Calculated properties

- hydroxylated monoclinic HfO2(-111), with 2.3 terminal OH and 2.3 bridging OH per nm², surface Hf atom (bonded to 6 O, and to Cl of the adsorbate; 1.6 Å below the adsorbate-free surface's top heavy atom) beside the adsorbed product of the step O-H* + HfCp2Cl2 → O-Hf(C5H5)2Cl* + HCl, coverage 0.76 per nm²: r²SCAN on r²SCAN+rVV10 geometries (remark: the product may have lower forms) Bader effective charge of hafnium in the ground state 2.66 e, QTAIM charge of Hf in the presence of the core hole, including the hole's charge 2.79 e